Computed values

Al on Ga's site next to interstitial O in InGaZnO4 (P2/m) (with its cations ordered, in its lowest form at each charge) was studied in r²SCAN (remark: the supercell may bias an open shell's anisotropy; not checked against measurements), where its lowest principal value of the force dipole tensor at defect charge q = +1, Fermi level at the top of the valence band (positive when it dilates the crystal) equals 3.3 eV, its middle of the three eigenvalues of the elastic dipole P, charge state q = +1, Fermi level pinned at the VBM, P > 0 for expansion equals 6.1 eV and its highest elastic dipole principal value for the defect with charge +1, Fermi level at the top of the valence band (expansion positive) equals 18.5 eV.